Computed values

Q: What does PBEsol ΔSCF on r2SCAN+rVV10 geometries give for a surface Zn atom (bonded to 4 O; 1.1 Å below the adsorbate-free surface's top heavy atom; one of 3 alike) beside reacted AlCl3 (split into AlCl2 (on O and Zn) and Cl (on Zn)) on hydroxyl-covered wurtzite-type ZnO(0001) bearing 5.6 bridge-bonded OH groups per square nanometer (coverage 0.92 per nm²) (remark: its lab check passed, but had no case like this; the slab has an unscreened polarization field; the slab's own field lowers the top's lines by roughly 0.2 eV against the substrate's; its calibration, in a metal, may not carry over; other products may be lower)?
A: The binding energy E_b of the zinc 2p3/2 level with respect to the vacuum level of the surface without adsorbates (calibrated to one measured line) is 1024.45 eV.